First-principles data

crystal	functional	E_v(film) - E_v(substrate) [eV]	E_c(film) - E_c(substrate) [eV]
orthorhombic BaBr2(100)/ferroelectric orthorhombic ZrO2(100) stack	r2SCAN+rVV10 with HSE06 band edges	0.878	0.569
cubic BaTe(100)/hexagonal MoTe2(0001) stack	r2SCAN+rVV10 with HSE06 band edges	0.165	1.00